Simulation summary

PBE predicts that a 2D sheet of manganese sulfide has a density of electronic states g(E) within roughly 0.2 eV on either side of the Fermi level of 0.619 states/eV per atom, a spin polarization around the Fermi energy of -21.05 % and a largest local spin magnetic moment μ_spin of 1.343 μ_B.